{"compound": "HCHO* dissociation to HCO* and H* on Rh(111) with 1.9 preadsorbed methylcyclopentadienyl groups per nm²", "system": "slab cell with a surface area of 1.57 nm²", "method": "harmonic transition-state theory on optB88-vdW//rev-vdW-DF2", "remark": "the same calculation in rev-vdW-DF2 missed its lab check on clean surfaces' barriers; any barrier to entering the layer is left out", "log₁₀ of the reaction probability per gas-surface collision at 300 °C, without blocking by the layer": 0.0}
{"compound": "reaction Co(Me-amd)2* → Co(CH3NC(CH3)NCH2)(Me-amd)* + H* on Co/Si-terminated CoSi(100) precovered with 3.8 I per nm²", "system": "1.56 nm² cell, Me-amd: N,N'-dimethylacetamidinate", "method": "harmonic transition-state theory on r2SCAN+rVV10//rev-vdW-DF2", "remark": "the same calculation in rev-vdW-DF2 missed its lab check on clean surfaces' barriers; the barrier may be far too high, as the path may not begin at the reactant's lowest pose; the search may have missed a lower arrangement of the layer; any barrier to entering the layer is left out; the slab's lower magnetic state isn't used; may be too fast, as any rise to the separated fragments isn't counted; may be bound too weakly, as this method favours another spin", "log₁₀ of the reaction probability per gas-surface collision at 300 °C, without blocking by the layer": 0.0}
{"compound": "dissociation of adsorbed NH3 into adsorbed NH2 and H on the N-covered, Si-terminated NbSi2(10-12) surface (5.9 N nm⁻²)", "system": "slab cell with a surface area of 1.53 nm²", "method": "harmonic transition-state theory on RPBE//rev-vdW-DF2", "remark": "the layer has a lower arrangement that the search missed; the surface itself rearranges; counts from the reactant's rearranged layer; the top may be too high, as its layer is in a higher form than the reactant's; any barrier to entering the layer is left out", "log₁₀ of the reaction probability per gas-surface collision at 300 °C, without blocking by the layer": -7.9}
{"compound": "the reaction CH3CH(CH3)OH* → CH3CH(CH2)OH* + H* on Ru(0001) precovered with 5.9 Cl per nm²", "system": "1.02 nm² cell", "method": "harmonic transition-state theory on r2SCAN+rVV10//rev-vdW-DF2", "remark": "the same calculation in rev-vdW-DF2 missed its lab check on clean surfaces' barriers; any barrier to entering the layer is left out; may be too fast, as any rise to the separated fragments isn't counted", "log₁₀ of the reaction probability per gas-surface collision at 300 °C, without blocking by the layer": -0.7}
{"compound": "formation of SiH2N(CH3)2* and H* from SiH3N(CH3)2* on the Ni/Si-terminated NiSi(111) slab with CO preadsorbed at a surface density of 8.6 nm⁻²", "system": "slab cell with a surface area of 1.16 nm²", "method": "harmonic transition-state theory on optB88-vdW//rev-vdW-DF2", "remark": "the same calculation in rev-vdW-DF2 missed its lab check on clean surfaces' barriers; the barrier may be too high, as the path starts above the reactants' lowest state; the surface itself rearranges; the layer rearranges into a higher form than its reference, and a lower one may exist; may be too fast, as any rise to the separated fragments isn't counted", "log₁₀ of the reaction probability per gas-surface collision at 300 °C, without blocking by the layer": -8.2}
{"compound": "elementary step Mo(C6H6)2* → Mo(C6H6)* + C6H6* over Mo(110) in the presence of 4.6 preadsorbed NH species per nm²", "system": "slab cell with a surface area of 1.75 nm²", "method": "harmonic transition-state theory on optB88-vdW//rev-vdW-DF2", "remark": "the same calculation in rev-vdW-DF2 missed its lab check on clean surfaces' barriers; any barrier to entering the layer is left out; the saddle is mainly another motion than the bond's breaking; may be too fast, as any rise to the separated fragments isn't counted", "log₁₀ of the reaction probability per gas-surface collision at 300 °C, without blocking by the layer": -1.0}
{"compound": "reaction Ir(hfac)(CO)2* → Ir(CO)2* + hfac* on Ir(111) precovered with 5.6 NH per nm²", "system": "1.61 nm² cell, hfac: hexafluoroacetylacetonate", "method": "harmonic transition-state theory on rev-vdW-DF2", "remark": "this method missed its lab check on clean surfaces' barriers; the layer has a lower arrangement that the search missed; the barrier may be too high, as the path starts above the reactants' lowest state; counts from the reactant's rearranged layer; the top may be too high, as its layer is in a higher form than the reactant's; the search may have missed a lower arrangement of the layer; may be too fast, as any rise to the separated fragments isn't counted", "log₁₀ of the reaction probability per gas-surface collision at 300 °C, without blocking by the layer": 0.0}
{"compound": "dissociation of adsorbed RuF5 into adsorbed RuF4 and F on the H-covered, Al-terminated RuAl(100) surface (14.9 H nm⁻²)", "system": "slab cell with a surface area of 1.07 nm²", "method": "harmonic transition-state theory on rev-vdW-DF2", "remark": "this method missed its lab check on clean surfaces' barriers; the layer rearranges into a higher form than its reference, and a lower one may exist; any barrier to entering the layer is left out; may be too fast, as any rise to the separated fragments isn't counted", "log₁₀ of the reaction probability per gas-surface collision at 300 °C, without blocking by the layer": 0.0}
{"compound": "surface reaction WO2Cl2* → WOCl2* + O* on silicon-terminated tetragonal WSi2(112) precovered with 4.0 N(CH3)2/nm²", "system": "slab cell with a surface area of 1.24 nm²", "method": "harmonic transition-state theory on rev-vdW-DF2", "remark": "this method missed its lab check on clean surfaces' barriers; the surface itself rearranges; the layer rearranges into a higher form than its reference, and a lower one may exist; any barrier to entering the layer is left out; may be too fast, as any rise to the separated fragments isn't counted", "log₁₀ of the reaction probability per gas-surface collision at 300 °C, without blocking by the layer": -1.3}
{"compound": "reaction TiCpCl3* → TiCl3* + (Cp)* on Al-terminated Al3Ti(110) precovered with 17.1 H per nm²", "system": "slab cell with a surface area of 1.4 nm²", "method": "harmonic transition-state theory on r2SCAN+rVV10//rev-vdW-DF2", "remark": "the same calculation in rev-vdW-DF2 missed its lab check on clean surfaces' barriers; the layer rearranges into a higher form than its reference, and a lower one may exist; the search may have missed a lower arrangement of the layer; the path may rise further; any barrier to entering the layer is left out; only an estimate, as no saddle converged; may be too fast, as any rise to the separated fragments isn't counted", "log₁₀ of the reaction probability per gas-surface collision at 300 °C, without blocking by the layer": -4.6}
{"compound": "reaction Ti(N(CH3)2)2Cl2* → Ti(N(CH3)2)2Cl* + Cl* on Al-terminated γ-TiAl(110) precovered with 7.3 Cl per nm²", "system": "slab cell with a surface area of 1.37 nm²", "method": "harmonic transition-state theory on rev-vdW-DF2", "remark": "this method missed its lab check on clean surfaces' barriers; the layer has a lower arrangement that the search missed; the saddle has no imaginary mode on a rigid slab; the surface itself rearranges; counts from the reactant's rearranged layer; the top may be too high, as its layer is in a higher form than the reactant's; the search may have missed a lower arrangement of the layer; may include a further rebuilding of the surface; the layer is metastable; any barrier to entering the layer is left out; may be too fast, as any rise to the separated fragments isn't counted", "log₁₀ of the reaction probability per gas-surface collision at 300 °C, without blocking by the layer": -8.0}
{"compound": "surface reaction MoO2Cl2* → MoO2Cl* + Cl* on silicon-terminated tetragonal MoSi2(112) precovered with 6.5 CH3/nm²", "system": "slab cell with a surface area of 1.24 nm²", "method": "harmonic transition-state theory on r2SCAN+rVV10//rev-vdW-DF2", "remark": "the same calculation in rev-vdW-DF2 missed its lab check on clean surfaces' barriers; the layer has a lower arrangement that the search missed; the surface itself rearranges; the layer rearranges into a higher form than its reference, and a lower one may exist; may include a further rebuilding of the surface; may be too fast, as any rise to the separated fragments isn't counted", "log₁₀ of the reaction probability per gas-surface collision at 300 °C, without blocking by the layer": 0.0}
{"compound": "reaction SiH2Cl2* → SiHCl2* + H* on Ru/Si-terminated CsCl-type RuSi(110) precovered with 7.2 Cl per nm²", "system": "slab cell with a surface area of 0.97 nm²", "method": "harmonic transition-state theory on RPBE//rev-vdW-DF2", "remark": "the surface itself rearranges", "log₁₀ of the reaction probability per gas-surface collision at 300 °C, without blocking by the layer": -15.1}